First-principles data

At the HSE06 on r²SCAN+rVV10 geometries level, a bilayer of MoSiGeN4 (N-Si-N-Mo-N-Ge-N from the bottom) on WSi2N4 in AbBcBbA CaAbAaC stacking (sites labeled bottom to top, uppercase for anions and lowercase for cations, strained to the same lattice parameter) (remark: not checked against measurements) shows a valence band maximum relative to the vacuum above (at Γ) of -6.181 eV, a share of the valence band maximum on layer 1 from the bottom of 92 %, a share of the valence band maximum on layer 2 from the bottom of 8 %, a conduction band minimum relative to the vacuum above (at K) of -4.218 eV, a share of the conduction band minimum on layer 1 from the bottom of 0.00 % and a share of the conduction band minimum on layer 2 from the bottom of 100 %.
At the r²SCAN+rVV10 level, a bilayer of GaSe-type Ga2SeTe (Te-Ga-Ga-Se from the bottom) on SnSe2 in AbC AbbA stacking (sites labeled bottom to top, uppercase for anions and lowercase for cations, strained to the same lattice parameter) (remark: not checked against measurements; rough, as the gap is nearly or fully closed) shows a valence band maximum relative to the vacuum above (at Γ) of -5.509 eV, a share of the valence band maximum on layer 1 from the bottom of 0.00 %, a share of the valence band maximum on layer 2 from the bottom of 100 %, a conduction band minimum relative to the vacuum above (at M) of -5.458 eV, a share of the conduction band minimum on layer 1 from the bottom of 95 % and a share of the conduction band minimum on layer 2 from the bottom of 5 %.
At the rev-vdW-DF2 level, a bilayer of H-WSeTe (Se-W-Te from the bottom) on H-WSeTe (Te-W-Se from the bottom) in AbA BaB stacking (sites lettered from the bottom, anions in capitals) (remark: not checked against measurements) shows a valence band maximum relative to the vacuum above of -4.366 eV and a conduction band minimum relative to the vacuum above of -3.522 eV.
According to rev-vdW-DF2, a HfS2/CuInP2Se6 heterostructure (monolayer on polar monolayer) (commensurate √3×√3/1×1 stack, 30° relative rotation, matching strain applied to the polar layer, its dipole moment directed away from HfS2, which faces its copper-free side) (remark: not checked against measurements) has a valence band maximum relative to the vacuum above of -5.748 eV and a conduction band minimum relative to the vacuum above of -5.358 eV.
At the r²SCAN+rVV10 level, a bilayer of GaSe-type Ga2SSe (S-Ga-Ga-Se from the bottom) on SnS2 in AbC AccA stacking (sites labeled bottom to top, uppercase for anions and lowercase for cations, strained to the same lattice parameter) (remark: not checked against measurements) shows a valence band maximum relative to the vacuum above (at 0.21 of the way from Γ to K) of -6.086 eV, a share of the valence band maximum on layer 1 from the bottom of 8 %, a share of the valence band maximum on layer 2 from the bottom of 92 %, a conduction band minimum relative to the vacuum above (at M) of -4.924 eV, a share of the conduction band minimum on layer 1 from the bottom of 98 % and a share of the conduction band minimum on layer 2 from the bottom of 2 %.
At the DFT (LDA) level, a parallel bilayer of MgCl2 on ZrS2 in AbC BcA stacking (sites lettered from the bottom, anions in capitals, strained to a common lattice) (remark: not checked against measurements) shows a valence band maximum relative to the vacuum above of -6.390 eV and a conduction band minimum relative to the vacuum above of -5.513 eV.
According to HSE06 on r²SCAN+rVV10 geometries, a GaSe-type Ga2SeTe bilayer in AbbA BccB stacking with the layers facing each other through their Te planes, each layer Te-Ga-Ga-Se from the interface outward (stacking written from the bottom layer up, anion sites capitalized) (remark: not checked against measurements) has a valence band maximum relative to the vacuum above (at 0.19 of the way from Γ to K) of -5.857 eV, a share of the valence band maximum on layer 1 from the bottom of 48 %, a share of the valence band maximum on layer 2 from the bottom of 52 %, a conduction band minimum relative to the vacuum above (at Γ) of -3.979 eV, a share of the conduction band minimum on layer 1 from the bottom of 53 % and a share of the conduction band minimum on layer 2 from the bottom of 47 %.
According to optB86b-vdW, a bilayer of GaSe-type Ga2SSe (Se-Ga-Ga-S from the bottom) on GaSe in AbbA CaaC stacking (sites labeled bottom to top, uppercase for anions and lowercase for cations, strained to the same lattice parameter) (remark: not checked against measurements) has a valence band maximum relative to the vacuum above of -5.945 eV and a conduction band minimum relative to the vacuum above of -4.384 eV.
At the rev-vdW-DF2 with spin-orbit coupling level, a bilayer of α-In2Se3-type Al2Se3 (fourfold side up) on α-In2Se3-type Al2Se3 (fourfold side down) in AbBcA BcAaB stacking (stacking written from the bottom layer up, anion sites capitalized) (remark: not checked against measurements) shows a valence band maximum relative to the vacuum above (at Γ) of -4.818 eV, a share of the valence band maximum on layer 1 from the bottom of 50 %, a share of the valence band maximum on layer 2 from the bottom of 50 %, a conduction band minimum relative to the vacuum above (at M) of -3.287 eV, a share of the conduction band minimum on layer 1 from the bottom of 50 % and a share of the conduction band minimum on layer 2 from the bottom of 50 %.
At the rev-vdW-DF2 level, an antiparallel bilayer of GaSe-type AlS on HfS2 in AbC AccA stacking (sites lettered from the bottom, anions in capitals, strained to a common lattice) (remark: not checked against measurements) shows a valence band maximum relative to the vacuum above of -6.298 eV and a conduction band minimum relative to the vacuum above of -5.342 eV.
At the r²SCAN+rVV10 level, the NbOI2-type NbOCl2 monolayer (biaxial strain of -2%, optimized from a polar starting geometry) (remark: not checked against measurements; it has no polar well) shows a valence band maximum relative to the vacuum above (at S) of -6.322 eV and a conduction band minimum relative to the vacuum above (at Y) of -5.285 eV.
According to DFT (LDA), an α-In2Se3-type monolayer of GaInSeTe2 (Te-Ga-Se-In-Te from the bottom) (relaxed from a polar start, fourfold metal below and sixfold above) (remark: not checked against measurements) has a valence band maximum relative to the vacuum above of -5.442 eV and a conduction band minimum relative to the vacuum above of -5.072 eV.
At the DFT (LDA) level, a bilayer of H-MoSTe (Te-Mo-S from the bottom) on H-MoSTe (S-Mo-Te from the bottom) in AbA BcB stacking (stacking written from the bottom layer up, anion sites capitalized) (remark: not checked against measurements) shows a valence band maximum relative to the vacuum above of -6.129 eV and a conduction band minimum relative to the vacuum above of -5.178 eV.
At the DFT-r2SCAN level, a CuInP2S6-type monolayer of AgBiP2Se6 (relaxed from a polar start, dipole pointing up) (remark: not checked against measurements; it has no polar well) shows a valence band maximum relative to the vacuum above of -5.804 eV and a conduction band minimum relative to the vacuum above of -3.968 eV.
According to HSE06 on r²SCAN+rVV10 geometries, a ZrS2-supported SnSSe layer (S-Sn-Se bottom to top) in AbC AbC registry (sites labeled bottom to top, uppercase for anions and lowercase for cations, strained to the same lattice parameter) (remark: not checked against measurements) has a valence band maximum relative to the vacuum above (at Γ) of -6.488 eV, a share of the valence band maximum on layer 1 from the bottom of 0.00 %, a share of the valence band maximum on layer 2 from the bottom of 100 %, a conduction band minimum relative to the vacuum above (at M) of -4.912 eV, a share of the conduction band minimum on layer 1 from the bottom of 45 % and a share of the conduction band minimum on layer 2 from the bottom of 55 %.
According to DFT (LDA), parallel-stacked CdI2-type ZnCl2-on-PtS2 bilayer, AbC AbC (sites labeled bottom to top, uppercase for anions and lowercase for cations, strained to the same lattice parameter) (remark: not checked against measurements) has a valence band maximum relative to the vacuum above of -6.213 eV and a conduction band minimum relative to the vacuum above of -4.474 eV.
At the r²SCAN+rVV10 level, the antiparallel AbC BaaB stacking of a GaSe-prototype AlSe layer on a PtSe2 layer (sites labeled bottom to top, uppercase for anions and lowercase for cations, strained to the same lattice parameter) (remark: not checked against measurements) shows a valence band maximum relative to the vacuum above (at 0.24 of the way from Γ to K) of -5.630 eV, a share of the valence band maximum on layer 1 from the bottom of 64 %, a share of the valence band maximum on layer 2 from the bottom of 36 %, a conduction band minimum relative to the vacuum above (at 0.48 of the way from Γ to M) of -4.225 eV, a share of the conduction band minimum on layer 1 from the bottom of 97 % and a share of the conduction band minimum on layer 2 from the bottom of 3 %.
At the DFT (LDA) level, a bilayer of PtSSe (S-Pt-Se from the bottom) on SnS2 in AbC AbC stacking (sites lettered from the bottom, anions in capitals, strained to a common lattice) (remark: not checked against measurements) shows a valence band maximum relative to the vacuum above of -5.377 eV and a conduction band minimum relative to the vacuum above of -4.819 eV.
At the DFT (LDA) level, WS2, 6 layers, stacking AbA BcB AbA BcB CaC AbA (stacking written from the bottom layer up, anion sites capitalized) (remark: not checked against measurements) shows a valence band maximum relative to the vacuum above of -5.393 eV and a conduction band minimum relative to the vacuum above of -4.502 eV.
At the optB86b-vdW level, a bilayer of BiTeI (Te-Bi-I from the bottom) in AbC AbC stacking (stacking written from the bottom layer up, anion sites capitalized) (remark: not checked against measurements) shows a valence band maximum relative to the vacuum above of -6.017 eV and a conduction band minimum relative to the vacuum above of -4.808 eV.
At the optB86b-vdW level, a HfSSe (S-Hf-Se from the bottom) on GaSe bilayer with the GaSe layer on AbbA and the HfSSe layer on BaC sites (sites labeled bottom to top, uppercase for anions and lowercase for cations, strained to the same lattice parameter) (remark: not checked against measurements) shows a valence band maximum relative to the vacuum above of -5.996 eV and a conduction band minimum relative to the vacuum above of -5.150 eV.
At the rev-vdW-DF2 level, an antiparallel MgBr2 homobilayer with the stacking sequence AbC AcB (stacking written from the bottom layer up, anion sites capitalized) (remark: not checked against measurements) shows a valence band maximum relative to the vacuum above of -7.488 eV and a conduction band minimum relative to the vacuum above of -2.945 eV.
At the rev-vdW-DF2 level, a bilayer of α-In2Se3-type In2Te3 (fourfold side down) on α-In2Se3-type In2Te3 (fourfold side up) in AcBbA CbBaC stacking (sites lettered from the bottom, anions in capitals) (remark: not checked against measurements) shows a valence band maximum relative to the vacuum above of -5.628 eV and a conduction band minimum relative to the vacuum above of -5.275 eV.
According to rev-vdW-DF2 with spin-orbit coupling, a 6-layer stack of MoS2 in AbA BcB AbA BcB CaC AbA stacking (sites lettered from the bottom, anions in capitals) (remark: not checked against measurements) has a valence band maximum relative to the vacuum above (at Γ) of -5.615 eV, a share of the valence band maximum on layer 1 from the bottom of 0.00 %, a share of the valence band maximum on layer 2 from the bottom of 3 %, a share of the valence band maximum on layer 3 from the bottom of 9 %, a share of the valence band maximum on layer 4 from the bottom of 28 % and a share of the valence band maximum on layer 5 from the bottom of 43 %.